Calculated properties

Formula & Symmetry & Method & Remark & ΔE$_{mix}$ vs. P3m1 IrSCl and P3m1 IrOCl [meV atom⁻¹] \\
\hline
Ir2SOCl2 & Pm & r2SCAN+D3(BJ) & doubtful: the cell and its end members may not have kept one structure & 8.137 \\